## ScFe2SnO6 (space group R3, #146), Sb_Sn center, 1/4 substitution
HSE06 results
remark: doubtful: the cells may be in different spin or electronic states, so their differences needn't come from the stated change
total spin moment per cell: 3 Bohr magnetons